Simulation summary

## Ti5Ru8Al3 (space group P2/m), Ga substituting for Al (site 2 of 2), 1 in 6
HSE results
average DOS within approximately ±0.4 eV of the Fermi level: 0.277 states/eV per atom